Simulation summary

Compound	Space group	Functional	Result	measured
C8H2Br4S2	C2/c, monoclinic	HSE	calculated minimum vertical gap between the valence and conduction bands 3.44 eV; calculated electronic band gap E_g with SOC included 3.29 eV	-
O8 Pt1 Rb3 Tl3	R-3m, rhombohedral	HSE	calculated minimum vertical gap between the valence and conduction bands 2.26 eV; calculated electronic band gap E_g with SOC included 2.02 eV; calculated minimum vertical band gap in the presence of SOC 2.14 eV	-
Li6H5F	C2/m	HSE	calculated minimum vertical gap between the valence and conduction bands 5.11 eV; calculated electronic band gap E_g with SOC included 4.96 eV	-
Bi2 O2 S1	I4/mmm, tetragonal	HSE	calculated minimum vertical gap between the valence and conduction bands 2.36 eV; calculated electronic band gap E_g with SOC included 1.27 eV; calculated minimum vertical band gap in the presence of SOC 2.05 eV	-
C23H29O4P	P1, triclinic	HSE	calculated minimum vertical gap between the valence and conduction bands 5.27 eV; calculated electronic band gap E_g with SOC included 5.25 eV	-
C10H11ClN2O2S	P-1, triclinic	HSE	calculated minimum vertical gap between the valence and conduction bands 3.88 eV; calculated electronic band gap E_g with SOC included 3.86 eV	-
C9H13Cl3N2O	P-1, triclinic	r²SCAN+rVV10	calculated minimum vertical gap between the valence and conduction bands 3.41 eV	-
orthorhombic κ-Ga2O3	-	HSE	calculated minimum vertical gap between the valence and conduction bands 4.28 eV; calculated electronic band gap E_g with SOC included 4.28 eV	smallest direct gap 5.0 eV (ε (κ)), band gap 4.9 eV (κ)